First-principles data

formula  symmetry  system  functional  remark  result
ZrSi2C3  P63mc  -  SevenNet-0 (machine-learned potential)  -  lowest Γ-point phonon frequency excluding acoustic modes (imaginary reported as negative) 43.94 cm⁻¹
FeCoPt2  Pmmm  -  SevenNet-0 (machine-learned potential)  -  lowest Γ-point phonon frequency excluding acoustic modes (imaginary reported as negative) 74.67 cm⁻¹
AlB2-type NbB2  -  +1.2% biaxial strain in the (0001) plane  optB88-vdW  -  lowest Γ-point phonon frequency excluding acoustic modes (imaginary reported as negative) 399.1 cm⁻¹
half-Heusler NiZrGe  F-43m  -  PBEsol  -  lowest Γ-point phonon frequency excluding acoustic modes (imaginary reported as negative) 218.1 cm⁻¹
Mn3GaP  Pm-3m  -  SevenNet-l3i5 (machine-learned potential)  not the ground state  lowest Γ-point phonon frequency excluding acoustic modes (imaginary reported as negative) -47.63 cm⁻¹
ordered Sn0.5Ge0.5  P63mc  -0.8% uniaxial strain along [11-20]  PBE  -  lowest Γ-point phonon frequency excluding acoustic modes (imaginary reported as negative) 37.61 cm⁻¹
ordered Sn0.25Si0.75O2  Immm  -1.5% biaxial strain in the (010) plane  PBEsol  -  lowest Γ-point phonon frequency excluding acoustic modes (imaginary reported as negative) 164.8 cm⁻¹; average high-frequency dielectric constant 3.664; polarization-averaged long-wavelength refractive index 1.914
AgNb3  Pm-3m  -  r2SCAN  -  lowest Γ-point phonon frequency excluding acoustic modes (imaginary reported as negative) 138.4 cm⁻¹
MgCdZnTe3  P3m1  -  MACE-MPA-0+D3(BJ) (machine-learned potential)  -  lowest Γ-point phonon frequency excluding acoustic modes (imaginary reported as negative) 24.11 cm⁻¹
Ni4PtCoFe4  Pm  -  EAM (force field)  -  lowest Γ-point phonon frequency excluding acoustic modes (imaginary reported as negative) 56.51 cm⁻¹
Sn4C3Ge  P-4m2  -  PET-OMAD-S (machine-learned potential)  -  lowest Γ-point phonon frequency excluding acoustic modes (imaginary reported as negative) 65.12 cm⁻¹
Mo2W  P-3m1  +3% uniaxial strain along [0001]  PBEsol  -  lowest Γ-point phonon frequency excluding acoustic modes (imaginary reported as negative) 182.5 cm⁻¹